Simulation summary

compound	space group	functional	E_f [eV per atom]
Cd24Zn7WO32	Cm	r2SCAN	-1.28